Computed values

Crystal & Space group & Method & Remark & ΔH_mix relative to MgMoO4 (P2/c) and CaMoO4 (P2/c) [meV atom⁻¹] \\
\hline
Ca3MgMo4O16 & #5 & HSE06 & doubtful: it includes the strain energy of another functional's geometry & 35.82 \\